First-principles data

## CaCrNiP2 in No. 22
GGA-PBEsol results
density of states within about 0.4 eV of the Fermi level: 0.608 states/eV per atom